{"compound": "orthorhombic MoO3(100)/orthorhombic Rb2S3(010) heterointerface", "method": "r2SCAN+rVV10 with HSE06 band edges", "band offset VBM(MoO3) − VBM(Rb2S3) [eV]": -2.05, "band offset CBM(MoO3) − CBM(Rb2S3) [eV]": -1.24}
{"compound": "IrSi3 on amorphous Al2O3", "method": "r2SCAN meta-GGA", "remark": "a learned potential made the glass", "electrode work function (WF) after interface cleavage [eV]": 4.72, "unrelaxed work of separation [J/m²]": 1.57}